1. Ba2MgSeO6 (space group Fm-3m), neutral vacancy on the Mg sublattice (V(Mg)), 40-atom host supercell, chemical potentials taken from the elemental phases: DFT-PBEsol (remark: doubtful) formation energy E_f 6.49 eV
2. ZrCuSiP (space group P4/nmm), neutral Zr vacancy, 32-atom cell, from the pure elements: DFT (LDA) (remark: doubtful: it includes the strain energy of another functional's geometry) formation energy E_f 5.12 eV